Simulation summary

Compound  Space group  System  Functional  Remark  Surface energy [J/m2]  experimental value
NaAg4Br5  C2/m  (100) surface plane, 12.0 Å film  PET-OMat-S (machine-learned potential)  -  0.13  -
Hg3SeTe2  P3m1  (11-20) surface plane, 4.5 Å film  PET-OMat-S (machine-learned potential)  -  0.06  -
FeB-type HfSi  -  (100) surface plane, 10.2 Å film  GGA-PBEsol  -  2.71  -
Al  -  (111) surface plane, 13.8 Å film  r²SCAN  -  0.94  Al (Fm-3m): mean surface energy 0.98 J/m²
L12 Co3Al  -  (111) surface plane, 6.1 Å film  EAM (force field)  -  1.64  -
face-centered cubic Li  -  (001) surface plane, 15.1 Å film  WC  doubtful: it includes the strain energy of another functional's geometry  0.51  -
NaLaO2  I4_1/amd  (110) surface plane, 10.2 Å film  PW91  doubtful: it includes the strain energy of another functional's geometry  1.14  -
rock-salt SrTe  Fm-3m  (110) surface plane, 11.7 Å film  GGA-PBEsol  -  0.65  -
TiMoN  P3m1  (11-20) surface plane, 4.5 Å film  r²SCAN  doubtful: it includes the strain energy of another functional's geometry  2.70  -
hexagonal Laves phase YOs2  -  (10-10) surface plane, 4.5 Å film  MACE-MPA-0 (machine-learned potential)  -  1.90  -
GeSi2N4  P2_1/m  (010) surface plane, 7.4 Å film  PBE+D3(BJ)  doubtful: it includes the strain energy of another functional's geometry  2.72  -
CuMnSe2  R-3m  (11-20) surface plane, 7.4 Å film  PET-OMat-S (machine-learned potential)  -  0.42  -
ordered InP0.5As0.5  I-42d  (110) surface plane, 4.2 Å film  MACE-MPA-0 (machine-learned potential)  -  0.45  -
NaCl-type BaS  -  (110) surface plane, 11.4 Å film  GGA-PBEsol  -  0.73  -
LiBaBi  P-6m2  (11-20) surface plane, 4.9 Å film  GGA-PBE  doubtful: it includes the strain energy of another functional's geometry  0.52  -
lacunar spinel Mo4GaS8  F-43m  (001) surface plane, 9.7 Å film  GGA-PBEsol  -  0.53  -
ordered Mg0.5Cd0.5Se  Pmn2_1  (110) surface plane, 7.6 Å film  GGA-PBE  doubtful: it includes the strain energy of another functional's geometry  0.67  -
α-WSi2  -  (110) surface plane, 4.5 Å film  AM05  doubtful: it includes the strain energy of another functional's geometry  2.52  -
Cd2ZnS2Se  Imm2  (100) surface plane, 4.1 Å film  PBEsol+D3(BJ)  doubtful: it includes the strain energy of another functional's geometry  0.56  -
LiCoO2  P6_3mc  (11-20) surface plane, 4.3 Å film  PET-OMAD-S (machine-learned potential)  -  2.18  -
Li2FeCoO4  C2/m  (010) surface plane, 4.2 Å film  GGA-PBEsol  -  1.63  -
Fe2PtPd  Pmmm  (110) surface, 6.5 Å film  revPBE  doubtful: it includes the strain energy of another functional's geometry  1.48  -
TaVN2  Imm2  (100) surface, 8.5 Å film  LDA  doubtful: it includes the strain energy of another functional's geometry  3.64  -
Lu2Pd2In  P4/mbm  (100) surface, 7.5 Å film  SCAN  doubtful: it includes the strain energy of another functional's geometry  1.45  -